DFT results

With HSE, we obtain for As2TeO8 (P2_1/c) a theoretical minimum vertical gap between the valence and conduction bands of 3.38 eV. With Boltzmann equation in r2SCAN+rVV10, we obtain for Ba11InSb2As7 (Iba2) (temperature: 300) a mean phonon Γ/ω (r2SCAN+vdW, 300 K) of 4.9 % and a relative coherence contribution to the lattice thermal conductivity at 300 K (dispersion-corrected r2SCAN) of 58 %.